First-principles data

## CdZn$_{5}$Se$_{6}$ (Amm2)
SevenNet-0+D3(BJ) (machine-learned potential) results
formation energy from the elements: -0.4 eV atom⁻¹